Compound  Space group  Method  Excess of the least direct gap over the band gap by DD-r2SCANH [eV]
KLiZnS₂  I-4m2, tetragonal  DD-r²SCANH with spin-orbit coupling  0.03
BaHf(BO₃)₂  R-3, rhombohedral  DD-r²SCANH with spin-orbit coupling  0.00
distorted-rutile niobium dioxide  I4₁/a, tetragonal  DD-r²SCANH with spin-orbit coupling  0.10
chalcopyrite cadmium silicon phosphide  -  DD-r²SCANH with spin-orbit coupling  0.00